Computed values

Formula & Symmetry & System & Functional & Remark & E(A-step island) − E(B-step island) [meV] & [E(A-step island) − E(B-step island)]/(perimeter in atomic spacings) [meV] \\
\hline
Cu & Fm-3m & triangular 6-atom Cu islands on the (111) surface, unreconstructed, one layer high on the crystal's own sites, 6×6 cell, one bounded by A steps (square microfacets) and one by B steps (triangular microfacets) & PBEsol & not checked against measurements; includes the corners and the periodic images & 66.0 & 6.3 \\